Calculated properties

BN (F-43m), Si on B's site next to interstitial H, charge +1, spin 1/2, about C3v symmetry, nucleus: B with 4 N at 1.53 to 1.60 Å and 1 H at 1.60 Å, 1.6 Å from the atom with the most spin, mean of 3 alike by DD-PBE0 on HSE06 geometries (remark: this charge is never the stable one) -> isotropic component of the boron-11 hyperfine interaction 13.0 MHz, ¹¹B anisotropic hyperfine constant b (A∥ = a + 2b) 1.70 MHz, ¹¹B quadrupolar coupling constant CQ -0.59 MHz, N↑ − N↓ in the atom's Voronoi cell 0.002 electrons